Formula & Space group & Method & Result \\
\hline
YAl2Si2 & P-3m1, No. 164 & r²SCAN & unscreened plasma energy of the conduction electrons 4.71 eV; unscreened plasma energy (minimum over polarisation directions) 1.65 eV; ħω of the lowest plasmon 15.50 eV; solar absorptance of an opaque sample 48 %; T_vis of a 10 nm film 27 %; energy width ΔE of the hyperbolic window 0.62 eV \\
HfCuAu & P4/mmm, No. 123 & r²SCAN & unscreened plasma energy of the conduction electrons 3.15 eV; unscreened plasma energy (minimum over polarisation directions) 2.44 eV; ħω of the lowest plasmon 11.51 eV; solar absorptance of an opaque sample 48 %; T_vis of a 10 nm film 23 %; energy width ΔE of the hyperbolic window 0.00 eV \\
ZrTi2Cu & P4/mmm, No. 123 & r²SCAN & unscreened plasma energy of the conduction electrons 2.98 eV; unscreened plasma energy (minimum over polarisation directions) 2.31 eV; ħω of the lowest plasmon 15.83 eV; −Re(ε)/Im(ε) at a wavelength of 633 nm 0.17; solar absorptance of an opaque sample 37 %; T_vis of a 10 nm film 21 % \\
NiCu & P63/mmc & r²SCAN & unscreened plasma energy of the conduction electrons 5.56 eV; unscreened plasma energy (minimum over polarisation directions) 4.85 eV; ħω of the lowest plasmon 8.54 eV; −Re(ε)/Im(ε) at a wavelength of 633 nm 0.52; solar absorptance of an opaque sample 32 %; T_vis of a 10 nm film 23 % \\
Mg3Ru3Ge2Si & P-62m, No. 189 & r²SCAN & unscreened plasma energy of the conduction electrons 2.95 eV; unscreened plasma energy (minimum over polarisation directions) 2.19 eV; ħω of the lowest plasmon 18.77 eV; solar absorptance of an opaque sample 50 %; T_vis of a 10 nm film 24 %; energy width ΔE of the hyperbolic window 0.00 eV \\
La2RhCu2 & C2/m, No. 12 & r²SCAN & unscreened plasma energy of the conduction electrons 2.78 eV; unscreened plasma energy (minimum over polarisation directions) 2.39 eV; ħω of the lowest plasmon 10.99 eV; −Re(ε)/Im(ε) at a wavelength of 633 nm 0.04; solar absorptance of an opaque sample 43 %; T_vis of a 10 nm film 26 % \\
Ca2IrAg & P4/mmm, No. 123 & r²SCAN & unscreened plasma energy of the conduction electrons 4.54 eV; ħω of the lowest plasmon 11.08 eV; −Re(ε)/Im(ε) at a wavelength of 633 nm 1.2; solar absorptance of an opaque sample 32 %; T_vis of a 10 nm film 39 %; energy width ΔE of the hyperbolic window 0.00 eV \\
SrCa2 & P4/nmm, No. 129 & r²SCAN & unscreened plasma energy of the conduction electrons 3.49 eV; unscreened plasma energy (minimum over polarisation directions) 3.26 eV; ħω of the lowest plasmon 4.09 eV; extent of the optically clear region above the plasmon energy 0.09 eV; −Re(ε)/Im(ε) at a wavelength of 633 nm 1.7; solar absorptance of an opaque sample 26 % \\